DFT results

With r2SCAN+D3(BJ), we obtain for Sc₃As₂(010) [Pnma] (7.7 Å thick layer) (remark: doubtful: it includes the strain energy of another functional's geometry) a surface energy of 1.75 J/m2.

With HSE06, we obtain for Zr₃Al₂(100) [P4₂/mnm] (15.2 Å thick layer) (remark: doubtful: it includes the strain energy of another functional's geometry) a surface energy of 2.04 J/m2.

With GAM, we obtain for ordered Mg₀.₄Zn₀.₆S(100) [I4̄m2] (3.9 Å thick layer) (remark: doubtful: it includes the strain energy of another functional's geometry) a surface energy of 0.37 J/m2.

Calculations on K₂CaSn₂S₄(100) [C2/m] (19.5 Å thick layer) with PBEsol yield a surface energy of 0.29 J/m2.

With r2SCAN, we obtain for the (110) surface of Fe6CoPt2Ni [P4mm] (3.8 Å film) a surface energy of 2.28 J/m2.

Calculations on Si₃CSn₂(010) [Cm] (5.8 Å thick layer) with HSE06 (remark: doubtful: it includes the strain energy of another functional's geometry) yield a surface energy of 1.15 J/m2.

With r2SCAN, we obtain for Ca₆Pt₅Ag(010) [Cmmm] (7.3 Å thick layer) a surface energy of 0.89 J/m2.

Calculations on ordered Ta₀.₅Nb₀.₅C(101) [I4₁/amd] (11.9 Å thick layer) with OFR2 (remark: doubtful: it includes the strain energy of another functional's geometry) yield a surface energy of 2.40 J/m2.

With SevenNet-l3i5 (machine-learned potential), we obtain for the (001) surface of Ru6Al5P [Immm] (6.3 Å film) a surface energy of 2.37 J/m2.

Calculations on CsLaTe₂(112̄0) [R3̄m] (11.7 Å thick layer) with r2SCAN yield a surface energy of 0.44 J/m2.

Calculations on the (10-10) surface of LaNi2Ga [P63/mmc] (14.4 Å film) with r2SCAN yield a surface energy of 1.67 J/m2.

With r2SCAN+SOC, we obtain for Ba₂TaN₃(001) [C2/c] (19.7 Å thick layer) (remark: doubtful: it includes the strain energy of another functional's geometry) a surface energy of 0.75 J/m2.

With HSE06, we obtain for BaSn₂O₃(110) [C2/c] (15.0 Å thick layer) a surface energy of 0.39 J/m2.

With PBEsol, we obtain for Ge₃Te₄(001) [C2/m] (12.4 Å thick layer) a surface energy of 0.16 J/m2.

Calculations on BaSrPtO₃(100) [C2/m] (12.9 Å thick layer) with PBEsol yield a surface energy of 0.59 J/m2.

Calculations on the (11-20) surface of TiZnGa [P-6m2] (8.4 Å film) with rev-vdW-DF2 (remark: doubtful: it includes the strain energy of another functional's geometry) yield a surface energy of 1.53 J/m2.

With r2SCAN+D3(BJ)-ATM, we obtain for the (101) surface of Sc2BiO2 [I4/mmm] (7.0 Å film) a surface energy of 1.12 J/m2.

With r2SCAN+D3(BJ)-ATM, we obtain for Ag₉Cu(110) [Pmmm] (9.3 Å thick layer) (remark: doubtful: it includes the strain energy of another functional's geometry) a surface energy of 1.18 J/m2.

With r2SCAN, we obtain for Cd₂Hg₂SSe₃(112̄0) [P3m1] (6.4 Å thick layer) a surface energy of 0.27 J/m2.

Calculations on MgHg₄SeTe₄(010) [Imm2] (9.1 Å thick layer) with PBEsol yield a surface energy of 0.22 J/m2.

With r2SCAN+rVV10, we obtain for MgV₅Ru₆(001) [Immm] (12.6 Å thick layer) (remark: doubtful: it includes the strain energy of another functional's geometry) a surface energy of 3.17 J/m2.

Calculations on AuCuIn(100) [I4mm] (8.5 Å thick layer) with MS-B86bl (remark: doubtful: it includes the strain energy of another functional's geometry) yield a surface energy of 0.90 J/m2.

With r2SCAN+D3(BJ)-ATM+SOC, we obtain for Sc₄Ir₂Rh(0001) [R3̄m] (14.6 Å thick layer) a surface energy of 1.35 J/m2.

With PET-MAD-S 1.6 (machine-learned potential), we obtain for BaPd₂SnSb(100) [P4/nmm] (4.7 Å thick layer) a surface energy of 0.70 J/m2.

Calculations on MgAgBi(110) [F4̄3m] (11.7 Å thick layer) with HSEsol (remark: doubtful: it includes the strain energy of another functional's geometry) yield a surface energy of 0.61 J/m2.

With TM, we obtain for the (100) surface of Ca2Rh [I4/mcm] (10.4 Å film) (remark: doubtful: it includes the strain energy of another functional's geometry) a surface energy of 0.74 J/m2.

With PBEsol, we obtain for Mg₂LaPt₂(100) [I4/mmm] (10.2 Å thick layer) a surface energy of 1.16 J/m2.

With PBEsol, we obtain for Y₂CuSe(100) [Cmcm] (3.9 Å thick layer) a surface energy of 1.28 J/m2.

With PET-MAD-S 1.6 (machine-learned potential), we obtain for the (11-20) surface of Cs2PtF6 [P-3m1] (9.3 Å film) a surface energy of 0.39 J/m2.

Calculations on MgNiO₃(0001) [R3̄] (13.5 Å thick layer) with r2SCAN yield a surface energy of 1.00 J/m2.

With r2SCAN+SOC, we obtain for Rh₂In₃(0001) [P3̄m1] (10.9 Å thick layer) a surface energy of 1.03 J/m2.

With PBEsol, we obtain for YGeS(100) [I4/mmm] (5.6 Å thick layer) a surface energy of 1.23 J/m2.